Computed values

Task: estimate the HSE06 ΔSCF on r2SCAN+rVV10 geometries result for a Xe atom (no bond to the surface) of reacted XeF2 (split into Xe (with no bond to the surface) and 2 × F (on Si)) on Si(100)-(2×1) with two Cl atoms per dimer, one at each end (coverage 0.85 per nm²) (remark: its lab check passed, but had no case like this; other products may be lower).
Answer: Xe 3d5/2 BE (vs. E_vac of the adsorbate-free surface, one-point calibration to experiment) 675.49 eV

Q: What does r2SCAN ΔSCF on r2SCAN+rVV10 geometries give for a Xe atom (no bond to the surface) of reacted XeF2 (split into Xe (with no bond to the surface), CH3F (with CH3 from the slab, with no bond to the surface) and F (on Si)) on amorphous SiO2 with 4.1 Si-CH3 per nm² (coverage 0.69 per nm²) (remark: its lab check passed, but had no case like this; one small patch, and a learned potential made the glass; other products may be lower)?
A: The Xe 3d5/2 BE (vs. E_vac of the adsorbate-free surface, one-point calibration to experiment) is 675.17 eV.